Simulation summary

We ran r2SCAN on CsKU₂Si₄O₁₄ (space group Amm2) and found that its volumetric mass density is 4.44 g/cc, its formation energy with respect to competing phases is 15 meV per atom and its cohesive energy (E_coh) is 6.34 eV atom⁻¹.
We ran r²SCAN+rVV10 on MnOF3 (space group P42/mnm) and found that its V/N is 11.3 Å^3/atom.
When CsBe₄As₃ (space group P4/mmm) is calculated with HSE06, the calculated E_gap is 1.08 eV.
We ran PBE on RbLuBr4 (space group P2/c) and found that its V/N is 41.1 Å^3/atom.